According to G0W0@ωB97X-D3(BJ)//ωB97X-D3(BJ), gaseous SiF4(py) (name: tetrafluoro(pyridine)silicon) (remark: not checked against measurements) has an IE of occupied level 24, numbered from the top with degenerate levels merged of 37.6 eV.